Computed values

* PbCl2-type calcium fluoride, gallium dopant on a calcium site (Ga(Ca)), site fraction 1/8: HISS calculated largest spacing between adjacent energy levels near the Fermi level 4.392 eV, calculated energy gap between occupied and unoccupied states 2.923 eV, net μ_spin per cell 1 μ_B, max. atomic spin moment ms 0.289 μ_B [experiment: undoped CaF2 (Fm-3m): band gap = 12.0 eV (approximate value)]
* W₃MoSSe₇ (Pm): HSE06 calculated largest spacing between adjacent energy levels near the Fermi level 1.428 eV, calculated energy gap between occupied and unoccupied states 1.428 eV
* diamond cubic Si (Fd-3m): B1WC calculated largest spacing between adjacent energy levels near the Fermi level 1.245 eV, calculated energy gap between occupied and unoccupied states 1.245 eV [experiment: band gap = 1.12 eV (cubic, 298 K)]
* CsScS2 (R3m), neutral S vacancy (site 2 of 2), 28-atom cell: LDA (remark: doubtful: the cells may be in different spin or electronic states, so their differences needn't come from the stated change) calculated largest spacing between adjacent energy levels near the Fermi level 2.056 eV, calculated energy gap between occupied and unoccupied states 0.030 eV
* strontium scandium telluride (SrSc₂Te₄) (P2₁/m), neutral tellurium-site vacancy (V(Te)) (next to 4 Sc), supercell of 28 atoms: HSE06 calculated largest spacing between adjacent energy levels near the Fermi level 0.918 eV, calculated energy gap between occupied and unoccupied states 0.000 eV
* MgCd2ZnTe4 (Pm): r2SCAN calculated largest spacing between adjacent energy levels near the Fermi level 1.493 eV, calculated energy gap between occupied and unoccupied states 1.493 eV
* TiVRhGa intermetallic (F-43m): HSE06 calculated largest spacing between adjacent energy levels near the Fermi level 0.806 eV, calculated energy gap between occupied and unoccupied states 0.806 eV, max. atomic spin moment ms 2.469 μ_B
* alpha-zinc phosphide (P4₂/nmc), tellurium dopant on a zinc site (Te(Zn)) (site 2 of 3), site fraction 1/24: r2SCAN calculated largest spacing between adjacent energy levels near the Fermi level 0.349 eV, calculated energy gap between occupied and unoccupied states 0.349 eV [experiment: undoped Zn3P2 (tetragonal, P42/nmc): band gap = 1.5 eV (direct)]
* ordered WSe₁.₅Te₀.₅ (Pmm2), vanadium dopant on a tungsten site (site 1 of 4), site fraction 1/8: HSE06 calculated largest spacing between adjacent energy levels near the Fermi level 1.013 eV, calculated energy gap between occupied and unoccupied states 0.000 eV
* HfTiGe₂O₈ (Cm), nitrogen dopant on an oxygen site (N(O)) (site 4 of 8), site fraction 1/24: r2SCAN+rVV10 calculated largest spacing between adjacent energy levels near the Fermi level 1.973 eV, calculated energy gap between occupied and unoccupied states 1.973 eV
* zinc indium aluminum oxide (Zn₂In₃AlO₈) (R-3m), cadmium dopant on an indium site (Cd(In)), site fraction 1/6: DD-r2SCANH calculated largest spacing between adjacent energy levels near the Fermi level 2.513 eV, calculated energy gap between occupied and unoccupied states 0.000 eV, net μ_spin per cell 1 μ_B, max. atomic spin moment ms 0.192 μ_B
* BeGePAs (Cc): HSE06 calculated largest spacing between adjacent energy levels near the Fermi level 1.414 eV, calculated energy gap between occupied and unoccupied states 1.414 eV